Calculated properties

DFT (PBEsol) run on tetragonal Ti4RuCo4Ni (P4/mmm), +1.5% biaxial strain in the (001) plane finished: density of states within about 0.2 eV of the Fermi energy = 0.955 states/eV per atom, E_strain = 6.262 meV per atom, average in-plane stress (σ_xx + σ_yy)/2 (tensile > 0) = 5.905 GPa
LAK run on tetragonal Zr3Ru2Pt (P4/mmm), +2% biaxial strain in the (001) plane finished: density of states within about 0.2 eV of the Fermi energy = 0.714 states/eV per atom
BEEF-vdW run on IrPd5Si3 (I-4m2) finished: density of states within about 0.2 eV of the Fermi energy = 0.356 states/eV per atom
r2SCAN meta-GGA run on LiCuAg3Zn4 (Imm2), +1.5% biaxial strain in the (010) plane, other dimensions held finished: density of states within about 0.2 eV of the Fermi energy = 0.260 states/eV per atom, E_strain = 4.215 meV per atom, average in-plane stress (σ_xx + σ_yy)/2 (tensile > 0) = 2.969 GPa